Crystal; Symmetry; Theory; Magnetic moment [Bohr magnetons per atom]
RbMn2F6; R-3m; r2SCAN+U; 1.00
Ni3PdS4; P42/m; GGA-PBE; 0.00